DFT results

- B-Ta2O5 (space group C2/c), Al-on-Ta substitution, atoms exchanged with reservoirs of the pure elements: rev-vdW-DF2 with HSE06 band edges (remark: not checked against measurements) formation energy with Fermi level in mid gap 2.51 eV, most stable charge with Fermi level in mid gap -2 e
- wurtzite BeO (space group P63mc), Si on Be's site, with the pure elements as reservoirs: rev-vdW-DF2 with HSE06 band edges (remark: an unsure finite-size correction; not checked against measurements) formation energy with Fermi level in mid gap 4.64 eV, most stable charge with Fermi level in mid gap 2 e
- 2H-MoS2, Bi-on-Mo substitution, atoms exchanged with reservoirs of the pure elements: r2SCAN+rVV10 with HSE06 band edges (remark: not checked against measurements) formation energy with Fermi level in mid gap 6.61 eV, most stable charge with Fermi level in mid gap -1 e
- zinc-blende InP (space group F-43m), Se on P's site, with the pure elements as reservoirs: HSE06 (remark: not checked against measurements) formation energy with Fermi level in mid gap -0.69 eV, most stable charge with Fermi level in mid gap 1 e, formation energy with Fermi level at valence band top (charge +1) -1.40 eV